Calculated properties

According to transition-state theory on rev-vdW-DF2//r²SCAN+rVV10, the reaction O-H* + Hf(NMe2)4 → O-Hf(NMe2)3* + HNMe2 (Hf(NMe2)4 = tetrakis(dimethylamido)hafnium) at a full inhibitor layer of 3-hexyne (bound by hexyne + H* → C6H11*; 3.1 per nm²), less one molecule per cell, on TiN(111) with a full monolayer of O at the next-layer N lattice sites and 1/3 ML H bonded to O (in-plane cell area 1.62 nm², pressure of the gas 10 Pa) (remark: not checked against measurements; from a constrained structure, not a true saddle; with estimated vibrations) has an Arrhenius activation energy of the reaction from the adsorbed state at 250 °C of 1.72 eV, a log10 of the first-order rate constant for reaction of the adsorbed species, in s⁻¹, at 250 °C of -6.6 and a log10 γ (γ = reaction probability per collision) at 250 °C of -21.6.

According to transition-state theory on ωB97M-V//r²SCAN+rVV10, the reaction Mo(PhEt)2 → Mo(PhEt)* + PhEt (Mo(PhEt)2 = bis(ethylbenzene)molybdenum) on α-cristobalite SiO2(101) with 4.9 Si-H per nm² (1.63 nm² cell, gas at 10 Pa) (remark: r2SCAN+rVV10 missed its lab check on sticking probabilities; a lower path may exist; from a constrained structure, not a true saddle; with estimated vibrations) has an Arrhenius activation energy of the reaction from the adsorbed state at 250 °C of 2.39 eV, a log10 of the first-order rate constant for reaction of the adsorbed species, in s⁻¹, at 250 °C of -9.2 and a log10 γ (γ = reaction probability per collision) at 250 °C of -21.5.

At the transition-state theory on rev-vdW-DF2//r²SCAN+rVV10 level, the reaction HfCp(NMe2)3 → C11H22HfN3* + H* (by C-H scission; HfCp(NMe2)3 = (cyclopentadienyl)tris(dimethylamido)hafnium) at a full inhibitor layer of (dimethylamino)dimethyl(octyl)silane (bound by SiMe2(nOct)(NMe2) → SiC12H28N* + ½ H2; 1.9 per nm²), less one molecule per cell, on bare (0001) face of ruthenium (in-plane cell area 1.57 nm², pressure of the gas 10 Pa) (remark: not checked against measurements; the reference layer relaxed to a lower form; with estimated vibrations) shows an Arrhenius activation energy of the reaction from the adsorbed state at 250 °C of 0.89 eV, a log10 of the first-order rate constant for reaction of the adsorbed species, in s⁻¹, at 250 °C of -0.2, a base-10 logarithm of the reverse rate coefficient in s⁻¹ at 250 °C of 6.7 and a log10 γ (γ = reaction probability per collision) at 250 °C of -8.5.

At the transition-state theory on optB88-vdW//r²SCAN+rVV10 level, the reaction C4H9S* + H2O → Et2S + OH* at a full inhibitor layer of diethyl sulfide (bound by Et2S → C4H9S* + ½ H2; 2.7 per nm²) on bare (111) face of copper (in-plane cell area 1.48 nm², pressure of the gas 10 Pa) (remark: r2SCAN+rVV10 missed its lab check on layers' densities and losses) shows an Arrhenius activation energy of the reaction from the adsorbed state at 250 °C of 0.55 eV, a log10 of the first-order rate constant for reaction of the adsorbed species, in s⁻¹, at 250 °C of 6.4, a base-10 logarithm of the reverse rate coefficient in s⁻¹ at 250 °C of 3.1, an Arrhenius activation energy for desorption of the gaseous product at 250 °C of 0.91 eV, a common logarithm of k_des in s⁻¹ for the volatile product at 250 °C of 8.8 and a log10 γ (γ = reaction probability per collision) at 250 °C of -5.8.

According to transition-state theory on ωB97M-V//r²SCAN+rVV10, the reaction O-[C3H9Si]* + Hf(NMe2)4 → O-Hf(NMe2)3* + [C3H9Si]NMe2 (Hf(NMe2)4 = tetrakis(dimethylamido)hafnium) at a full inhibitor layer of (dimethylamino)trimethylsilane (bound by SiMe3(NMe2) + H* → SiC3H9* + C2H7N; 3.1 per nm²) on hydroxylated monoclinic HfO₂(1̄11) surface with 2.3 terminal and 2.3 bridging OH groups per nm² (in-plane cell area 1.31 nm², pressure of the gas 10 Pa) (remark: not checked against measurements; from a constrained structure, not a true saddle; with estimated vibrations) has an Arrhenius activation energy of the reaction from the adsorbed state at 250 °C of 3.20 eV, a log10 of the first-order rate constant for reaction of the adsorbed species, in s⁻¹, at 250 °C of -24.4 and a log10 γ (γ = reaction probability per collision) at 250 °C of -37.2.

According to transition-state theory on r²SCAN+rVV10, the reaction MoO2Cl2 → MoOCl2* + O* at a full inhibitor layer of aniline (bound by aniline → C6H6N* + ½ H2; 3.5 per nm²) on (2×1)-O/W(110) with 1/2 ML of O at 3-fold sites (in-plane cell area 1.70 nm², pressure of the gas 10 Pa) (remark: not checked against measurements; from a constrained structure, not a true saddle; the top may be a constrained point on the way into the layer; with estimated vibrations) has an Arrhenius activation energy of the reaction from the adsorbed state at 400 °C of 0.63 eV, a log₁₀ of the Arrhenius prefactor for the surface reaction starting from the adsorbed state, in s⁻¹, at 400 °C of 11.8, a log10 of the first-order rate constant for reaction of the adsorbed species, in s⁻¹, at 400 °C of 7.0, a base-10 logarithm of the reverse rate coefficient in s⁻¹ at 400 °C of 6.9 and a log10 of the one-way (forward) rate per site in s⁻¹ at 400 °C, with no reverse reaction of -3.2.

At the transition-state theory on rev-vdW-DF2//r²SCAN+rVV10 level, the reaction MoO2Br* + H2 → MoHO2* + HBr on amorphous MoO₃ with 4.1 OH/nm² (native-oxide model for Mo) after O-H* + MoO₂Br₂ → O-MoO₂Br* + HBr (in-plane cell area 1.46 nm², pressure of the gas 10 Pa) (remark: not checked against measurements; one patch of a glass that a learned potential made; the precursor's own reaction is doubtful) shows an Arrhenius activation energy of the reaction from the adsorbed state at 250 °C of 1.24 eV, a log10 of the first-order rate constant for reaction of the adsorbed species, in s⁻¹, at 250 °C of -2.5, a base-10 logarithm of the reverse rate coefficient in s⁻¹ at 250 °C of 10.4, an Arrhenius activation energy for desorption of the gaseous product at 250 °C of 0.20 eV, a common logarithm of k_des in s⁻¹ for the volatile product at 250 °C of 12.9 and a log10 γ (γ = reaction probability per collision) at 250 °C of -14.8.

At the transition-state theory on HSE06-D3(BJ)//r²SCAN+rVV10 level, the reaction Si-H* + MoOCl4 → Si-MoOCl3* + HCl on H–Si(110) (every top-layer Si singly H-terminated) (in-plane cell area 1.25 nm², pressure of the gas 10 Pa) (remark: r2SCAN+rVV10 missed its lab check on sticking probabilities; a lower path may exist; a spin crossing wasn't calculated; an electron probably moves on adsorption; its electronic state is in doubt) shows an Arrhenius activation energy of the reaction from the adsorbed state at 250 °C of 0.89 eV and a log10 of the first-order rate constant for reaction of the adsorbed species, in s⁻¹, at 250 °C of 6.2.